First-principles data

Task: estimate the r²SCAN result for a (114)-oriented surface of Mg₄Ni₃O₈ (I4/mmm, tetragonal) (remark: may be polar).
Answer: specific surface energy 1.80 J/m^2

Task: estimate the HSE06 result for Li₂SrBi₃TcO₁₃ (P3̄, trigonal).
Answer: computed Eg (direct) 3.00 eV and computed band-gap energy (incl. SOC) 2.90 eV

Q: What does r²SCAN give for LuMoO₃ (Pnma, orthorhombic)?
A: The atomic volume is 11.8 Å³/atom.

Q: What does band alignment in G0W0 (on r2SCAN's bands) give for the (100) surface of Li2MgB4C4 (P21/m)?
A: The IP (G0W0) is 2.69 eV and the electron affinity χ of the lowest-energy surface from G_0W_0 is 1.23 eV.

Task: estimate the r²SCAN result for a (010)-oriented surface of InTa₂S₄ (Pmm2, orthorhombic) (another cut).
Answer: specific surface energy 0.14 J/m^2

Task: estimate the r²SCAN result for Li12Mg3Hf2Zr7N18 (C2/m).
Answer: formation enthalpy -1.40 eV per atom

Task: estimate the GGA-PBEsol result for VW (Pm3̄m, cubic).
Answer: formation enthalpy -0.08 eV per atom

Task: estimate the r²SCAN result for C15 LaRh₂ (Fd3̄m, cubic).
Answer: mass density 10.23 g/cc, energy relative to competing phases -91 meV per atom, crystal binding energy relative to isolated atoms 5.66 eV per atom and DOS at EF 0.41 per eV per atom